Calculated properties

At the rev-vdW-DF2 level, OH/γ-TiAl(110) (Al-terminated) (lateral cell area: 1.37 nm²) (remark: the surface itself rearranges; lies above a mixture of thinner and denser layers in rev-vdW-DF2) shows an electron work function at a surface coverage of 4.4 nm⁻² of 3.23 eV, a layer-averaged Bader charge of the adsorbates at a surface density of 4.4 nm⁻² of -0.93 e, an electron work function at a surface coverage of 6.6 nm⁻² of 3.10 eV and a layer-averaged Bader charge of the adsorbates at a surface density of 6.6 nm⁻² of -0.89 e.
At the ωB97X-D3(BJ) level, gaseous RuOCl (name: chlorooxoruthenium) (remark: a ground state's spin is unsure) shows a ZPVE of 0.098 eV.